Compound & Symmetry & Case & Method & Remark & Effective mass of electrons [m0] & experiment \\
\hline
ordered Sn$_{0.5}$Ge$_{0.5}$S$_2$ & P2/m, No. 10 & - & PBE+D3(BJ) & - & 0.52 & - \\
In$_2$GaAsP$_2$ & Cc, No. 9 & - & r²SCAN & - & 0.07 & - \\
PdAsP & Cc, No. 9 & - & GGA-PBE & - & 0.30 & - \\
Cu2WS2Se2 & Fmm2 & sheet, 2 layers & PBE+D3(BJ) & doubtful: differences from other cells or methods may come from unequal k-meshes, smearings or other settings & 1.00 & - \\
ordered Sc$_{0.6}$In$_{0.4}$N & C2/m, No. 12 & - & GGA-PBE & - & 0.49 & - \\
In$_5$Ga$_3$Al$_2$Sb$_{10}$ & Pm, No. 6 & - & r²SCAN & doubtful: the gap is so narrow that the bands may be inverted & 0.02 & - \\
3R-MoS2 & R3m & - & r²SCAN+D3(BJ) & doubtful & 0.66 & MoS2 (P63/mmc): electron mass 0.85 m_e (approximate, electron-doped surface layer, density of order 1e13 cm-2, ARPES) \\
Hf$_2$ZrS$_4$Te$_2$ & C2/m, No. 12 & atomically thin sheet, N = 2 layers & r²SCAN+D3(BJ) & - & 0.46 & - \\
CsAlS$_2$ & C2/c, No. 15 & - & rev-vdW-DF2 & - & 0.32 & - \\
Sc$_3$B$_2$Al$_3$N$_8$ & Pm, No. 6 & - & DFT-LDA & - & 0.52 & - \\
Zr$_2$SnGeO$_8$ & I$\bar{4}$2m, No. 121 & - & GGA-PBE & - & 0.45 & - \\
AlIn3O6 & R3 & - & PBEsol+D3 & - & 0.21 & - \\
InAl$_3$As$_2$Sb$_2$ & Pm, No. 6 & - & RPBE & - & 0.14 & - \\
WMo3Te3S2Se3 & Pm & - & DFT-LDA & - & 0.72 & - \\
WSeTe & P6$_3$mc, No. 186 & atomically thin sheet, 1-layer slab & GGA-PBE & doubtful & 0.38 & - \\
ordered GeS$_{0.5}$Se$_{0.5}$ & P2$_1$/m, No. 11 & - & r²SCAN & - & 0.26 & - \\
1T-SnSe2 & P-3m1 & sheet, 3 layers & DFT-LDA & - & 0.43 & - \\
LaBr$_2$Cl & Pm, No. 6 & - & GGA-PBEsol & doubtful & 8.09 & - \\
yttrium orthoaluminate & R32, No. 155 & - & RPBE & - & 0.50 & - \\
ordered GaTe$_{0.5}$Se$_{0.5}$ & Cm, No. 8 & - & GLLB-SC & - & 0.22 & - \\
Sn$_3$Se$_4$S$_2$ & P$\bar{1}$, No. 2 & - & PBE+D3(BJ) & - & 0.30 & - \\
ordered HfS$_{1.5}$Se$_{0.5}$ & Cm, No. 8 & - & rVV10 & doubtful & 0.57 & - \\
Zn$_8$SeS$_3$Te$_4$ & I$\bar{4}$m2, No. 119 & - & PBE+D4 & - & 0.11 & - \\
SiAsPO7 & P21 & - & GGA-PBEsol & - & 0.57 & - \\
Sn$_3$GeSi$_8$ & P1, No. 1 & - & r²SCAN & - & 0.27 & - \\
CsRbSnBr2Cl4 & I-4m2 & - & DFT-LDA & - & 0.34 & - \\
cadmium(II) chloride & P$\bar{4}$m2, No. 115 & atomically thin sheet, N = 2 layers & r²SCAN+rVV10 & - & 0.46 & - \\
Sn$_3$SSe$_5$ & Cm, No. 8 & atomically thin sheet, N = 2 layers & PBE+D3(BJ) & doubtful & 0.32 & - \\
LiGaAsI & R3m, No. 160 & - & r²SCAN & - & 0.09 & - \\
AlGaS$_3$ & R3c, No. 161 & - & GGA-PBEsol & - & 0.17 & - \\
YSc$_4$Ga$_2$N$_7$ & Cm, No. 8 & - & GGA-PBEsol & - & 0.42 & - \\
ordered Sc$_{0.5}$In$_{0.5}$N & Cm, No. 8 & - & optB86b-vdW & - & 0.50 & - \\